Computed values

r2SCAN+rVV10 gives an antiparallel bilayer of PtSe2 in AbC AcB stacking (at +4% biaxial strain, sites lettered from the bottom, anions in capitals) (remark: not checked against measurements) an interlayer gap Δz between the interfacial atomic planes of 2.830 angstrom, a ΔV (top vacuum − bottom vacuum) of 82.6 mV, an in-plane rigid-layer mode frequency of 17.5 cm-1, an interlayer breathing frequency ωLB in the rigid-layer model of 28.0 cm-1, a change in average atomic-site electrostatic potential from the bottom layer to the top layer of 71.1 mV and a sheet density of electrons donated by the lower layer to the upper layer of -3.25 ×10¹² cm⁻². rev-vdW-DF2 predicts that 2L H-MoTe2 (parallel, AbA BcB) (strain: -4% biaxial, stacking order: bottom → top, anions: uppercase) (remark: not checked against measurements; sensitive to the choice of valence shells) has an interlayer gap Δz between the interfacial atomic planes of 3.536 angstrom.